First-principles data

According to HSE06, the aluminum-nitrogen pair (Al_B–N_B) in hexagonal boron nitride (at the measured lattice, charge +1, spin 1/2, about C1 symmetry, nucleus: B with 3 N at 1.43 to 1.48 Å, 2.47 Å from the atom with the most spin) (remark: in a test radical the isotropic part was over 25% off the all-electron value) has a principal ¹¹B hyperfine value (smallest in size) of -1.85 MHz, a principal ¹¹B hyperfine value (middle in size) of -4.10 MHz, a principal ¹¹B hyperfine value (largest in size) of -4.59 MHz and a core-polarization part of the isotropic ¹¹B hyperfine coupling of -0.12 MHz.